Calculations on tetragonal Al2GeTe (space group I-42d) (anion: Te) with r2SCAN+rVV10 yield an energy of hydrolysis to H2Te of -1.22 eV per H₂O.